DFT results

Q: What does r²SCAN give for an O atom (bonded to 1 Ga and 3 Zn; to 1 Ga and 2 Zn without the defect; 3.89 Å from the defect) at interstitial H (charge +1; as a hydroxyl; nearest metals Zn at 2.3 Å, Zn at 2.3 Å, Zn at 2.5 Å, In at 2.6 Å and Ga at 2.9 Å) in am-InGaZnO4 (remark: not checked against measurements; a learned potential made the glass; without the cell's charged background, about 0.2 eV higher per unit of positive charge; with the core hole its sign may differ)?
A: The O 1s XPS binding energy shift (initial-state approximation) referenced to the mean of all O sites in the defect-free film is 0.74 eV and the initial-state O 1s core-level binding energy shift relative to the same atom in the defect-free structure is 0.37 eV.